Task: estimate the r²SCAN (VASP, free layers: 3, k points: 12, layers: 6, spin orbit: False) result for chemisorbed oxygen on Hf(0001) with -3% lattice strain.
Answer: O adatom adsorption energy (1/4 ML) -6.46 eV, adsorption energy of oxygen on increasing the coverage from 1/4 to 1/2 ML -6.22 eV and incremental adsorption energy of O from 1/2 to 1 ML coverage -5.38 eV

Task: estimate the the mean of r²SCAN and BEEF-vdW result for oxygen on Rh(111) at +0.5% strain.
Answer: O adatom adsorption energy (1/4 ML) -1.95 eV, adsorption energy of oxygen on increasing the coverage from 1/4 to 1/2 ML -1.59 eV, incremental adsorption energy of O from 1/2 to 1 ML coverage -0.74 eV, work function at 1/4 ML relative to the clean surface 0.59 eV, perpendicular stretch frequency ν_⊥ of O adatoms at 1/4 ML 460 cm-1 and layer inversion energy for the two outermost layers under adsorbed oxygen 0.00 eV atom⁻¹

Q: What does HSE06 (VASP, free layers: 2, k points: 12, layers: 4) give for oxygen on Re(0001) at +6.5% strain?
A: The O adatom adsorption energy (1/4 ML) is -4.03 eV and the work function at 1/4 ML relative to the clean surface is 0.09 eV.

Task: estimate the r²SCAN (our DFT code, four layers) result for oxygen on +1%-strained Mo_ML/W(110).
Answer: O adatom adsorption energy (1/4 ML) -4.51 eV and perpendicular stretch frequency ν_⊥ of O adatoms at 1/4 ML 486 cm-1

Task: estimate the r²SCAN (VASP, free layers: 2, k points: 12, layers: 4, spin orbit: True) result for chemisorbed oxygen on Tc/Ir(111) capped with one monolayer of Ir (+2% strain).
Answer: O adatom adsorption energy (1/4 ML) -1.81 eV and perpendicular stretch frequency ν_⊥ of O adatoms at 1/4 ML 489 cm-1

Q: What does the mean of r²SCAN and BEEF-vdW give for oxygen on +1.6%-strained Ag_ML/Os(0001)?
A: The O adatom adsorption energy (1/4 ML) is -0.34 eV, the adsorption energy of oxygen on increasing the coverage from 1/4 to 1/2 ML is 0.8 eV, the incremental adsorption energy of O from 1/2 to 1 ML coverage is 1.67 eV, the work function at 1/4 ML relative to the clean surface is 1.47 eV, the perpendicular stretch frequency ν_⊥ of O adatoms at 1/4 ML is 421 cm-1 and the layer inversion energy for the two outermost layers under adsorbed oxygen is 0.22 eV atom⁻¹.

Q: What does RPA (VASP, free layers: 2, k points: 12, layers: 4) give for oxygen on a monolayer of Rh on Os on Pt(111)?
A: The O adatom adsorption energy (1/4 ML) is -1.84 eV and the adsorption energy of oxygen on increasing the coverage from 1/4 to 1/2 ML is -1.40 eV.

Q: What does the mean of r²SCAN and BEEF-vdW give for atomic oxygen on the Ni–Ni–Co(0001) surface strained by +1%?
A: The O adatom adsorption energy (1/4 ML) is -2.50 eV and the layer inversion energy for the two outermost layers under adsorbed oxygen is 0.00 eV atom⁻¹.

Task: estimate the HSE06 (VASP, free layers: 2, k points: 12, layers: 4) result for oxygen on Pt(111) at +1% strain.
Answer: O adatom adsorption energy (1/4 ML) -1.31 eV and work function at 1/4 ML relative to the clean surface 0.27 eV

Q: What does BEEF-vdW (Quantum ESPRESSO, free layers: 2, k points: 12, layers: 4) give for oxygen on a monolayer of Pt on Pt on Zn(0001) at +4% strain?
A: The O adatom adsorption energy (1/4 ML) is -0.87 eV.

Task: estimate the r²SCAN (our DFT code, free layers: 2, k points: 12, layers: 4) result for oxygen on a monolayer of Ru on Re(0001) at +1.5% strain.
Answer: O adatom adsorption energy (1/4 ML) -3.17 eV

Task: estimate the r²SCAN (VASP, free layers: 2, k points: 12, layers: 4) result for chemisorbed oxygen on Ir/Ta(110) capped with one monolayer of Ta (-2% strain).
Answer: O adatom adsorption energy (1/4 ML) -5.47 eV, adsorption energy of oxygen on increasing the coverage from 1/4 to 1/2 ML -4.97 eV and incremental adsorption energy of O from 1/2 to 1 ML coverage -4.13 eV

Q: What does HSE06 (our DFT code, free layers: 2, k points: 12, layers: 4) give for chemisorbed oxygen on Ir(111) with +2% lattice strain?
A: The O adatom adsorption energy (1/4 ML) is -1.88 eV and the work function at 1/4 ML relative to the clean surface is 0.15 eV.

Task: estimate the the mean of r²SCAN and BEEF-vdW result for chemisorbed oxygen on Pd/Cu(111) capped with one monolayer of Cu (+5% strain).
Answer: O adatom adsorption energy (1/4 ML) -2.01 eV and layer inversion energy for the two outermost layers under adsorbed oxygen 0.45 eV atom⁻¹

Task: estimate the BEEF-vdW (VASP, free layers: 2, k points: 12, layers: 4) result for oxygen on Ni(111) at +2% strain.
Answer: O adatom adsorption energy (1/4 ML) -2.26 eV and work function at 1/4 ML relative to the clean surface 0.86 eV

Task: estimate the the mean of r²SCAN and BEEF-vdW result for O on Ti(0001).
Answer: O adatom adsorption energy (1/4 ML) -6.08 eV, adsorption energy of oxygen on increasing the coverage from 1/4 to 1/2 ML -5.76 eV, incremental adsorption energy of O from 1/2 to 1 ML coverage -4.96 eV, work function at 1/4 ML relative to the clean surface -0.19 eV, perpendicular stretch frequency ν_⊥ of O adatoms at 1/4 ML 461 cm-1 and layer inversion energy for the two outermost layers under adsorbed oxygen 0.00 eV atom⁻¹

Task: estimate the RPA (GPAW) result for oxygen on two atomic layers of scandium supported on the (0001) face of hafnium.
Answer: O adatom adsorption energy (1/4 ML) -6.22 eV

Q: What does the mean of r²SCAN and BEEF-vdW give for oxygen on +1%-strained W_ML/Ru(0001)?
A: The O adatom adsorption energy (1/4 ML) is -4.26 eV, the work function at 1/4 ML relative to the clean surface is -0.12 eV and the layer inversion energy for the two outermost layers under adsorbed oxygen is 0.41 eV atom⁻¹.

Q: What does the mean of r²SCAN and BEEF-vdW give for chemisorbed oxygen on W/Tc(0001) capped with one monolayer of Tc (+7.5% strain)?
A: The O adatom adsorption energy (1/4 ML) is -3.97 eV, the adsorption energy of oxygen on increasing the coverage from 1/4 to 1/2 ML is -3.74 eV, the incremental adsorption energy of O from 1/2 to 1 ML coverage is -2.67 eV, the work function at 1/4 ML relative to the clean surface is 0.18 eV, the perpendicular stretch frequency ν_⊥ of O adatoms at 1/4 ML is 446 cm-1 and the layer inversion energy for the two outermost layers under adsorbed oxygen is -0.097 eV atom⁻¹.

Q: What does PET-MAD (a learned potential) give for oxygen on Al(111) at -4.5% strain?
A: The O adatom adsorption energy (1/4 ML) is -5.35 eV, the adsorption energy of oxygen on increasing the coverage from 1/4 to 1/2 ML is -5.36 eV, the incremental adsorption energy of O from 1/2 to 1 ML coverage is -5.56 eV and the perpendicular stretch frequency ν_⊥ of O adatoms at 1/4 ML is 443 cm-1.

Q: What does the mean of r²SCAN and BEEF-vdW give for O on Mo(110)?
A: The O adatom adsorption energy (1/4 ML) is -4.27 eV, the adsorption energy of oxygen on increasing the coverage from 1/4 to 1/2 ML is -3.96 eV, the incremental adsorption energy of O from 1/2 to 1 ML coverage is -3.42 eV, the work function at 1/4 ML relative to the clean surface is 0.05 eV, the perpendicular stretch frequency ν_⊥ of O adatoms at 1/4 ML is 478 cm-1 and the layer inversion energy for the two outermost layers under adsorbed oxygen is 0.00 eV atom⁻¹.

Task: estimate the the mean of r²SCAN and BEEF-vdW result for oxygen on -3%-strained Ir_ML/Pt(111).
Answer: O adatom adsorption energy (1/4 ML) -2.00 eV, adsorption energy of oxygen on increasing the coverage from 1/4 to 1/2 ML -1.46 eV and layer inversion energy for the two outermost layers under adsorbed oxygen 0.26 eV atom⁻¹

Q: What does BEEF-vdW (Quantum ESPRESSO, free layers: 2, k points: 12, layers: 6) give for the Pd/Os/Ru(0001) surface (one Pd layer) with adsorbed oxygen?
A: The O adatom adsorption energy (1/4 ML) is -0.65 eV and the perpendicular stretch frequency ν_⊥ of O adatoms at 1/4 ML is 448 cm-1.

Task: estimate the the mean of r²SCAN and BEEF-vdW result for chemisorbed oxygen on Os(0001) with +0.5% lattice strain.
Answer: O adatom adsorption energy (1/4 ML) -2.59 eV, adsorption energy of oxygen on increasing the coverage from 1/4 to 1/2 ML -2.08 eV, incremental adsorption energy of O from 1/2 to 1 ML coverage -1.48 eV, work function at 1/4 ML relative to the clean surface 0.01 eV, perpendicular stretch frequency ν_⊥ of O adatoms at 1/4 ML 504 cm-1 and layer inversion energy for the two outermost layers under adsorbed oxygen 0.00 eV atom⁻¹

Task: estimate the BEEF-vdW (Quantum ESPRESSO, free layers: 2, k points: 12, layers: 4) result for oxygen on +2%-strained Ir_ML/Ru/Rh(111).
Answer: O adatom adsorption energy (1/4 ML) -1.49 eV and work function at 1/4 ML relative to the clean surface 0.21 eV

Q: What does PET-MAD (a learned potential) give for oxygen on +3%-strained Zn_ML/Os/Re(0001)?
A: The O adatom adsorption energy (1/4 ML) is -3.66 eV, the adsorption energy of oxygen on increasing the coverage from 1/4 to 1/2 ML is -3.37 eV, the incremental adsorption energy of O from 1/2 to 1 ML coverage is -1.33 eV and the perpendicular stretch frequency ν_⊥ of O adatoms at 1/4 ML is 349 cm-1.

Task: estimate the BEEF-vdW (VASP, free layers: 2, k points: 12, layers: 4) result for chemisorbed oxygen on Sc(0001) with -2% lattice strain.
Answer: O adatom adsorption energy (1/4 ML) -6.13 eV and adsorption energy of oxygen on increasing the coverage from 1/4 to 1/2 ML -6.12 eV

Q: What does r²SCAN (VASP, free layers: 2, k points: 12, layers: 4) give for oxygen on Pd(111) at +1% strain?
A: The O adatom adsorption energy (1/4 ML) is -1.65 eV and the perpendicular stretch frequency ν_⊥ of O adatoms at 1/4 ML is 457 cm-1.

Task: estimate the the mean of r²SCAN and BEEF-vdW result for oxygen adsorbed on Pt(111) with a subsurface Rh layer.
Answer: O adatom adsorption energy (1/4 ML) -0.98 eV, adsorption energy of oxygen on increasing the coverage from 1/4 to 1/2 ML -0.52 eV and layer inversion energy for the two outermost layers under adsorbed oxygen -0.31 eV atom⁻¹

Task: estimate the the mean of r²SCAN and BEEF-vdW result for chemisorbed oxygen on Co/Fe(110) capped with one monolayer of Fe (+2% strain).
Answer: O adatom adsorption energy (1/4 ML) -3.38 eV, adsorption energy of oxygen on increasing the coverage from 1/4 to 1/2 ML -2.22 eV and layer inversion energy for the two outermost layers under adsorbed oxygen 0.25 eV atom⁻¹

Task: estimate the BEEF-vdW (Quantum ESPRESSO, free layers: 2, k points: 12, layers: 4) result for oxygen on +3%-strained Rh_ML/Os/Ru(0001).
Answer: O adatom adsorption energy (1/4 ML) -1.72 eV and work function at 1/4 ML relative to the clean surface 1.04 eV

Task: estimate the r²SCAN (VASP, four layers) result for atomic oxygen on the Cu–Cu–Ni(111) surface strained by +3%.
Answer: O adatom adsorption energy (1/4 ML) -1.76 eV, adsorption energy of oxygen on increasing the coverage from 1/4 to 1/2 ML -0.38 eV and incremental adsorption energy of O from 1/2 to 1 ML coverage 1.07 eV